Within r²SCAN, an H atom (neighbours In at 1.92 Å (which has 3 O), In at 1.93 Å (4 O); nearest O at 2.59 and 2.63 Å) at an O vacancy holding one H (charge 0; as H on metal; the missing O was bonded to 2 In and 1 Zn; nearest metals In at 1.8 Å, In at 2.0 Å, In at 2.6 Å, Ga at 3.2 Å and Ga at 3.3 Å) in InGaZnO4 (amorphous, quench rate = 270 K/ps) (remark: not checked against measurements; a learned potential made the glass; this form is never the stable one in HSE06) is found to have an isotropic ¹H hyperfine coupling of 65.3 MHz, a principal ¹H hyperfine value (smallest in size) of 62.5 MHz, a principal ¹H hyperfine value (middle in size) of 63.0 MHz and a principal ¹H hyperfine value (largest in size) of 70.4 MHz.